Calculated properties

crystal	symmetry	system	method	remark	room-temperature resistivity [micro-ohm cm]
TiRuRh2	P4/mmm	-	PBEsol	-	16
Al₄CuSi	I4₁/amd, no. 141	-	PBEsol	-	12
CoRuLaAs₂	I-4m2, no. 119	using the SrRuCoAs₂ cell parameters	PBEsol	-	42
Al₃Ru₄Ta	P4/mmm, no. 123	-	r2SCAN	-	11
Ga₃Ag₂Ba	P6/mmm, no. 191	-	PBEsol	-	22
Rh₂Ru	Immm, no. 71	-	PBEsol	-	7
WVCN	Pmn2₁, no. 31	-	r2SCAN	doubtful	21
ZnIr₃Y₂	R-3m, no. 166	-	PBEsol	-	55